transition state for acid hydrolysis of the Ga-O bond of GaCl2(H2O)-OGa(OH)2(H2O) (a Ga2O3 cluster model) by H3O⁺ in water, 3 further explicit waters, etchant at 1 mol/L, hydrolysis; at this point: Ga-O breaks
functional: ωB97M-V/SMD//B3LYP-D4
Ga(central)–O(leaving) Wiberg index: 0.06
IAO atomic charge at the Ga centre: 1.06 e
IAO atomic charge on the departing O atom: -0.85 e

pristine (111) facet of Ni, ordered monolayer of the amine C10H6F17N (R-NH2 → RNH2*, R = 1H,1H,2H,2H-perfluorodecyl)
functional: r2SCAN+rVV10 on rev-vdW-DF2 geometries
remark: not checked against measurements; a small difference, which magnifies errors
ΔE per added molecule (2.40 → 2.75 molecules/nm², ΔE < 0 favorable): -1.2 eV
ΔE per added molecule (2.75 → 3.21 molecules/nm², ΔE < 0 favorable): -2.5 eV

a-MgSiO3, one Ar atom, at one cell's bottleneck, in a ring of 3 Mg, 3 Si and 6 O atoms, centred 2.03 Å from the nearest atom of the undisturbed glass, closest contact Ar to O 2.60 Å
functional: r2SCAN+rVV10
remark: not checked against measurements; a learned potential made the glass; bonds of the glass change; one of the path's saddles is unconfirmed, so the barrier may be too low; a lower path may be missing
permeation barrier (highest point on the lowest-barrier path through the glass, relative to the free gas): 3.89 eV
diffusion activation energy ED (maximum along the most favourable pathway through the glass, measured from the most stable site): 3.64 eV
ZPE correction to the activation energy of permeation: 0.03 eV

zircon-type ZrSiO4, Al at the Si position adjacent to N at the O position, charge +3, spin 1/2, about C1 symmetry, nucleus: Al with 4 O at 1.70 to 1.81 Å, part of the defect, 2.94 Å from the atom with the most spin
functional: r2SCAN on HSE06 geometries
remark: the isotropic part lacks core polarization
a_iso(²⁷Al): -0.34 MHz
axial part b of the aluminum-27 hyperfine interaction (A∥ = A_iso + 2b): 0.67 MHz

surface dissociation step HfNF2* + * → HfNF* + F* on Hf/N-terminated HfN(100)
functional: optB88-vdW//rev-vdW-DF2
remark: this method puts whole depositions too far uphill
reaction energy with each species adsorbed separately: 0.29 eV

interstitial O at the coincidence interface of Al-terminated θ-CuAl2(001) with Ta-terminated WC-type TaN(0001), one solute atom per 1.08 nm², matched at 3:15 surface cells, rotated by 15°, TaN strained by 0.1% and -3.7%
functional: DFT-r2SCAN
remark: not checked against measurements; an idealized interface, with no sites tried inside the TaN; the host has moments that may be an artifact; the conductor would break within itself first; the fracture surfaces are metastable
free-surface segregation energy (interstitial, bulk CuAl2 reference, solute on the TaN fracture face, negative = binding): -1.60 eV

bare Si(001)-2×1, band of the rock of CH3 bonded to Ge (mixed with the scissor of GeH2 bonded to C and Si; the lower in wavenumber of 2 such; one mode per cell) at the reacting site after the step GeH3CH3(g) → GeH2CH3* + H* (at the two atoms of one dimer (bare Si and bare Si)), 2.4 nm² supercell
functional: r2SCAN+rVV10
remark: not checked against measurements; the product may have lower forms
IR intensity per cell with the field normal to the surface: 57 km/mol

bare Mo(110), surface Mo atom (bonded to 10 Mo, and to O of the adsorbate; 0.1 Å above the adsorbate-free surface's top heavy atom; one of 2 alike) beside intact adsorbed HCHO, coverage 0.89 per nm²
functional: r2SCAN on r2SCAN+rVV10 geometries
Bader charge on Mo in the ground state: 0.23 e
final-state Bader charge of Mo, including the core-hole charge: -0.20 e
initial-state ΔBE(Mo 3d5/2) range across like atoms (max − min): 0.12 eV